Computed values

amorphous Ni36Al54N10, melt-quenched
functional: PBEsol
remark: a learned potential made the glass
characteristic distance from N to its nearest N neighbour: 2.76 Å
typical nearest-neighbour distance from N to Ni: 3.00 Å
typical nearest-neighbour distance from N to Al: 1.89 Å
characteristic distance from Ni to its nearest Ni neighbour: 2.51 Å
typical nearest-neighbour distance from Ni to Al: 2.35 Å
characteristic distance from Al to its nearest Al neighbour: 2.65 Å